According to GGA-PBEsol, LiAgTa2S6 (space group R3) has an electron band mass of 0.41 m0.
According to WC, RbTlPb₂Cl₆ (space group R3, No. 146) has an electron band mass of 0.88 m0.